Within r2SCAN, monoclinic Ga₃AlPN₃ in Pm is found to have a Ga₃AlN₄–Ga₃AlP₄ mixing energy (Pmm2 endmembers as reference) of 179.1 meV per atom.